DFT results

formula & space group & system & functional & remark & result \\
\hline
AuGaSe2 & P3m1 & - & MACE-MPA-0 (machine-learned potential) & - & G_Hill 7.49 GPa; Young's modulus (Voigt–Reuss–Hill average) 21.30 GPa; second-order elastic constant C11 50.17 GPa; second-order elastic constant C12 37.29 GPa; second-order elastic constant C13 43.65 GPa; second-order elastic constant C33 84.47 GPa \\
Zn₆S₅Te & #156 & - & PBEsol & - & G_Hill 31.58 GPa; Young's modulus (Voigt–Reuss–Hill average) 82.64 GPa; second-order elastic constant C11 117.7 GPa; second-order elastic constant C12 54.70 GPa; second-order elastic constant C13 41.77 GPa; second-order elastic constant C33 135.3 GPa \\
Pb₅GeS₄Se₂ & #12 & - & SevenNet-l3i5 (machine-learned potential) & - & G_Hill 25.05 GPa; Young's modulus (Voigt–Reuss–Hill average) 64.71 GPa; Poisson's ratio (Hill) 0.292; isotropic aggregate VP 3.444 km s⁻¹; transverse elastic wave velocity in the polycrystal 1.868 km s⁻¹; Debye temperature derived from elastic moduli 207.1 K \\
Zn₄SSeTe₂ & #8 & - & PET-MAD-S 1.6 (machine-learned potential) & - & G_Hill 26.64 GPa; Young's modulus (Voigt–Reuss–Hill average) 68.87 GPa; Poisson's ratio (Hill) 0.292; isotropic aggregate VP 4.152 km s⁻¹; transverse elastic wave velocity in the polycrystal 2.249 km s⁻¹; Debye temperature derived from elastic moduli 256.4 K \\
HfTa₂NbN₄ & #156 & P3m1 configuration, 10% heteroatomic pairs & MACE-MPA-0 (machine-learned potential) & - & G_Hill 168.0 GPa; Young's modulus (Voigt–Reuss–Hill average) 430.6 GPa; second-order elastic constant C11 614.3 GPa; second-order elastic constant C12 244.7 GPa; second-order elastic constant C13 196.8 GPa; second-order elastic constant C33 486.2 GPa \\
SnSi5 & Imm2 & on the lattice of GeSi5 & GFN1-xTB (tight binding) & - & G_Hill 38.59 GPa; Young's modulus (Voigt–Reuss–Hill average) 102.9 GPa \\
Pb₅Si₃C₄ & #6 & - & PET-OMat-S (machine-learned potential) & - & G_Hill 14.39 GPa; Young's modulus (Voigt–Reuss–Hill average) 38.05 GPa \\
Mn₂FeSi & #225 & - & SevenNet-l3i5 (machine-learned potential) & not the ground state & G_Hill 78.32 GPa; Young's modulus (Voigt–Reuss–Hill average) 209.6 GPa; second-order elastic constant C11 247.9 GPa; second-order elastic constant C12 199.3 GPa; second-order elastic constant C44 162.3 GPa; Poisson's ratio (Hill) 0.338 \\